Calculated properties

At the r²SCAN+rVV10 level, NiTa$_2$Se$_6$ (C2/m) (remark: doubtful: it includes the strain energy of another functional's geometry) shows a formation energy per atom of -0.75 eV/atom. At the rSCAN level, Sc$_2$Fe$_4$SiGeC$_2$ (Amm2) (remark: doubtful: it includes the strain energy of another functional's geometry) shows a formation energy per atom of -0.32 eV/atom. According to DFT-r2SCAN, La$_2$SbTe$_3$ (P4/nmm) has a formation energy per atom of -1.55 eV/atom. According to DFT-HSE06, Pd6Au5Al (Immm) (remark: doubtful: it includes the strain energy of another functional's geometry) has a formation energy per atom of -0.37 eV/atom. According to PET-MAD-S 1.6 (machine-learned potential), Mg$_2$Y$_6$C (C2/m) (remark: doubtful) has a formation energy per atom of -0.19 eV/atom. At the DFT-HSE06 level, Sr$_4$Pd$_6$Zn$_2$Al$_7$Ga (I$\bar{4}$2m) shows a formation energy per atom of -0.68 eV/atom. According to OFR2, MgIn$_2$ (P$\bar{6}$2m) (remark: doubtful: it includes the strain energy of another functional's geometry) has a formation energy per atom of -0.03 eV/atom. According to DFT-r2SCAN, YScGa (Pnma) has a formation energy per atom of -0.56 eV/atom. At the DFT-PBEsol level, CdHg$_3$S$_3$Se (Amm2) shows a formation energy per atom of -0.28 eV/atom. At the DFT-r2SCAN level, Ag2CdGeSeTe3 (Cm) shows a formation energy per atom of -0.24 eV/atom. According to DFT-r2SCAN, AlTa$_2$W$_5$ (Pm) has a formation energy per atom of -0.02 eV/atom. At the DFT-r2SCAN level, Ir3PtAl4 (P4/mmm) shows a formation energy per atom of -1.02 eV/atom. At the rVV10 level, a freestanding sheet of MoTlOI$_4$ (C2) (1 layer) (remark: not the ground state) shows a formation energy per atom of -0.92 eV/atom. At the DFT-HSE06 level, GaAlO3 (R3c) shows a formation energy per atom of -2.57 eV/atom. At the rev-vdW-DF2 level, a freestanding sheet of TlCdFBr$_2$ (P2$_1$/m) (1 layer) shows a formation energy per atom of -1.35 eV/atom. At the PET-OMat-S (machine-learned potential) level, orthorhombic MnCoSi (Pnma) shows a formation energy per atom of -0.47 eV/atom. According to DFT (LDA), a freestanding sheet of Mn$_2$SnS$_6$ (C2/m) (1 layer) (remark: doubtful: it includes the strain energy of another functional's geometry) has a formation energy per atom of -0.56 eV/atom. According to DFT-PBEsol, Ti$_{12}$HfIn$_3$ (Imm2) has a formation energy per atom of -0.11 eV/atom. According to DFT-HSE06, BaSrRu$_2$O$_6$ (I$\bar{4}$2m) (remark: doubtful: it includes the strain energy of another functional's geometry) has a formation energy per atom of -1.82 eV/atom. At the r²SCAN+D3(BJ) level, Ti$_3$S$_2$SeTe$_3$ (R3) shows a formation energy per atom of -1.17 eV/atom. According to DFT-HSE06, TiRh$_3$ (P6$_3$/mmc) (remark: doubtful: it includes the strain energy of another functional's geometry) has a formation energy per atom of -0.77 eV/atom. At the r²SCAN+D3(BJ) level, Cs$_3$AgAuI (C2/c) (remark: doubtful: it includes the strain energy of another functional's geometry) shows a formation energy per atom of -0.65 eV/atom. At the SCAN+rVV10 level, Cu4ZnHgGe2S2Se6 (Cm) (remark: doubtful: it includes the strain energy of another functional's geometry) shows a formation energy per atom of -0.35 eV/atom. According to r²SCAN+rVV10, Zr$_8$CuNiGa$_2$ (P422) has a formation energy per atom of -0.35 eV/atom. According to MACE-MPA-0 (machine-learned potential), Y$_2$AlCo$_3$ (R$\bar{3}$m) has a formation energy per atom of -0.28 eV/atom. According to DFT-PBEsol, Co$_2$Zr$_3$Ge$_4$ (C2/m) has a formation energy per atom of -0.72 eV/atom. According to SCAN+rVV10, TiWO$_3$ (C2/m) (remark: doubtful: it includes the strain energy of another functional's geometry) has a formation energy per atom of -2.37 eV/atom. According to MACE-MPA-0 (machine-learned potential), Co2NiPt7Cu6 (P1) has a formation energy per atom of -0.05 eV/atom. According to DFT-r2SCAN, Hg2MgCd5Te8 (Pm) has a formation energy per atom of -0.53 eV/atom. According to WC, Ta2Ru5Co (P4/mmm) (remark: doubtful: it includes the strain energy of another functional's geometry) has a formation energy per atom of -0.18 eV/atom. At the MACE-MPA-0 (machine-learned potential) level, TiRuFeAl (F$\bar{4}$3m) shows a formation energy per atom of -0.60 eV/atom. According to rev-vdW-DF2, a freestanding sheet of MoReSe$_4$ (Cm) (1 layer) has a formation energy per atom of -0.33 eV/atom.